First-principles data

compound, system, method, remark, energy to detach one atom as an isolated adatom [eV]
a 4-atom Zn cluster on α-cristobalite SiO2(101) with 2.4 OSiMe3 and 2.4 OH per nm², "lowest form found, unreacted with the surface", DFT (PBEsol), the same calculation in r2SCAN+rVV10 missed its lab check; an atom lies within the surface; may include a change of the surface itself; includes the cost of raising sunken adatoms to the surface, 0.83
a 6-atom Re cluster on monolayer MoTe2, "lowest form found, unreacted with the surface", r2SCAN+rVV10, this method missed its lab check; an atom lies within the surface; includes the cost of raising sunken adatoms to the surface; rests on an intact structure that is metastable against reacting with the surface; the program warned about an electronic state, 2.21
In cluster of 5 atoms on β-Si₃N₄(101̄0) carrying 4.5 NH₂/nm² and 4.5 NH/nm², "lowest-energy structure found, unreacted with the surface", r2SCAN+rVV10, this method missed its lab check; may include a change of the surface itself, 0.82